Calculated properties

formula  symmetry  system  method  result
ordered SnS<sub>1.25</sub>Te<sub>0.25</sub>Se<sub>0.5</sub>  Cm  neutral Se on the S site (site 3 of 4), supercell size: 24 atoms  LDA  N(E) within ~0.4 eV of E<sub>F</sub> 0.195 states/eV per atom
Ge<sub>2</sub>SiC  P-4m2  neutral Si on the C site, supercell size: 32 atoms  r2SCAN  N(E) within ~0.4 eV of E<sub>F</sub> 0.046 states/eV per atom
Zr<sub>3</sub>CN  R-3  -  LDA  N(E) within ~0.4 eV of E<sub>F</sub> 0.606 states/eV per atom
SnPbSi<sub>2</sub>Ge<sub>4</sub>  Fmm2  -  PBEsol  N(E) within ~0.4 eV of E<sub>F</sub> 0.080 states/eV per atom; ΔE<sub>mix</sub> vs. Pmm2 SnSiGe<sub>2</sub> and Pmm2 PbSiGe<sub>2</sub> 0.986 meV per atom
TaSiC<sub>2</sub>  P3m1  N-for-C substitution (site 1 of 6), substituted fraction x = 1/24  r2SCAN+D3(BJ)-ATM  N(E) within ~0.4 eV of E<sub>F</sub> 0.144 states/eV per atom
In  R-3m  neutral H interstitial, 27-atom cell  PBEsol  N(E) within ~0.4 eV of E<sub>F</sub> 0.427 states/eV per atom
Ta<sub>3</sub>SeS<sub>5</sub>  -  freestanding sheet  revPBE  N(E) within ~0.4 eV of E<sub>F</sub> 0.423 states/eV per atom
barringerite (diiron phosphide)  -  Ni-for-Fe substitution (15-fold site), 16.7% Ni doping  r2SCAN  N(E) within ~0.4 eV of E<sub>F</sub> 0.478 states/eV per atom; spin polarization ratio near the Fermi energy -54.09 %; total spin moment m<sub>s</sub> of the cell 7.325 μB; largest single-site spin moment (m<sub>max</sub>) 2.400 μB
Bi<sub>2</sub>O<sub>2</sub>Te (bismuth oxytelluride)  I4/mmm  -  rSCAN  N(E) within ~0.4 eV of E<sub>F</sub> 0.037 states/eV per atom
Pt<sub>12</sub>GaGeSn<sub>2</sub>  I4/mmm  -  PBE  N(E) within ~0.4 eV of E<sub>F</sub> 0.387 states/eV per atom; ΔE<sub>mix</sub> vs. P4/mmm Pt<sub>6</sub>GaSn and P4/mmm Pt<sub>6</sub>GeSn -6.043 meV per atom
NbW<sub>3</sub>S<sub>8</sub>  Pmm2  -  GFN1-xTB (tight binding)  N(E) within ~0.4 eV of E<sub>F</sub> 0.309 states/eV per atom
NbV<sub>3</sub>Se<sub>8</sub>  C2/m  -  r2SCAN  N(E) within ~0.4 eV of E<sub>F</sub> 0.426 states/eV per atom; spin polarization ratio near the Fermi energy 64.84 %; largest single-site spin moment (m<sub>max</sub>) 1.698 μB
Pd<sub>6</sub>GeSi<sub>2</sub>  P31m  neutral Si vacancy defect, supercell size: 27 atoms  PBEsol  N(E) within ~0.4 eV of E<sub>F</sub> 0.349 states/eV per atom
ZrTiInN  P-6m2  -  r2SCAN  N(E) within ~0.4 eV of E<sub>F</sub> 0.473 states/eV per atom
Co<sub>23</sub>B<sub>6</sub>  Fm-3m  -  PBE  N(E) within ~0.4 eV of E<sub>F</sub> 1.055 states/eV per atom; spin polarization ratio near the Fermi energy -55.27 %; largest single-site spin moment (m<sub>max</sub>) 1.885 μB
MnP-type PdGe  Pnma  Si substituting for Ge, 1 in 16  PBEsol  N(E) within ~0.4 eV of E<sub>F</sub> 0.281 states/eV per atom